First-principles data

1. Na2O2 in P-62m, (10-11) surface: DFT-r2SCAN surface formation energy 0.72 J m-2
2. Cl7 Rh1 Se2(100) surface in P2₁/c: r2SCAN+rVV10 surface formation energy 0.13 J m-2
3. C2 Ge1 Hf3(10-10) surface in P6₃/mmc: DFT-r2SCAN surface formation energy 1.99 J m-2
4. Ag1 Co1 Zr4(210) surface in P4/mcc, no spin: DFT-r2SCAN surface formation energy 1.55 J m-2
5. FeCo2Sn3 in Pmma, (001) surface: DFT-r2SCAN surface formation energy 1.06 J m-2
6. Ag1 Pd1 Tb2(001) surface in P4/mmm: DFT-r2SCAN surface formation energy 1.15 J m-2
7. hcp Hf in P63/mmc, (11-21) surface: r2SCAN+rVV10 surface formation energy 2.33 J m-2
8. Gd5 O12 Y3(001) surface in I2₁2₁2₁: DFT-r2SCAN surface formation energy 2.14 J m-2
9. Bi1 Pd2 Sc5(103) surface in I4/mcm: DFT-r2SCAN surface formation energy 1.19 J m-2
10. B6 Ba7 O18 Sn1(4-3-11) surface in R-3: DFT-r2SCAN (remark: may be polar) surface formation energy 0.87 J m-2
11. Li1 Nb1 O6 U1(100) surface in P2₁/c: DFT-r2SCAN surface formation energy 0.31 J m-2
12. Nb7Rh6 in R-3m, (11-20) surface: DFT-r2SCAN surface formation energy 2.44 J m-2
13. Bi1 La1 Sn1(111) surface in Cmcm: r2SCAN+rVV10 surface formation energy 0.93 J m-2
14. Ge3 Ta1 Ti4(411) surface in I4/mcm: DFT-r2SCAN surface formation energy 2.03 J m-2
15. Zr3Nb2Ga3 in P63/mcm, (0001) surface: DFT-r2SCAN surface formation energy 2.12 J m-2
16. Ag2 Hg1 S3 Se1 Si1(110) surface in Pc: r2SCAN+rVV10 surface formation energy 0.35 J m-2
17. MgAg7Zn4 in Cmmm, (001) surface: DFT-r2SCAN surface formation energy 1.02 J m-2
18. L21 Ru₂TiGe(110) surface: DFT-r2SCAN surface formation energy 2.42 J m-2
19. Ag2Al2SeS3 in C2, (20-1) surface: r2SCAN+rVV10 surface formation energy 0.61 J m-2
20. F3 Li1 Mg1(10-17) surface in R3c: DFT-r2SCAN surface formation energy 0.95 J m-2
21. Au3 Sn1(111) surface in I4/mmm: DFT-r2SCAN (remark: perhaps lowered by a distortion) surface formation energy 0.44 J m-2
22. Ga8As7N in F-43m, (110) surface: DFT-r2SCAN surface formation energy 0.58 J m-2
23. Mg3 O12 Si4(100) surface in Cc: DFT-r2SCAN (remark: may be polar) surface formation energy 1.54 J m-2
24. B1 Ga3 In28 O48(1-11) surface in P-1: DFT-r2SCAN surface formation energy 0.90 J m-2
25. Ca32 Mo1 N32 Ti7(011) surface in P1: DFT-r2SCAN (remark: may be polar) surface formation energy 0.97 J m-2
26. 1T-GeTe2 in P-3m1, (20-21) surface: r2SCAN+rVV10 (remark: perhaps lowered by a distortion) surface formation energy 0.22 J m-2
27. HfTa3Si2 in Fmm2, (110) surface: DFT-r2SCAN surface formation energy 2.54 J m-2
28. Tm2Ni2In in Cmmm, (010) surface, no spin: DFT-r2SCAN surface formation energy 1.31 J m-2
29. W11Al4 in P-1, (12-1) surface: DFT-r2SCAN surface formation energy 2.88 J m-2
30. Ni4 Sn2 Sr1(101) surface in I4/mcm, no spin: DFT-r2SCAN surface formation energy 1.21 J m-2
31. Ac1 Ga2 Ir3(21-31) surface in P6/mmm: DFT-r2SCAN surface formation energy 1.67 J m-2
32. Zr2Ag in I4/mmm, (105) surface: DFT-r2SCAN surface formation energy 1.64 J m-2